First-principles data

At the r²SCAN level, RbPd5TlTe2 [P4/mmm, #123] shows a ρ(300 K) of 35.4 μΩ cm.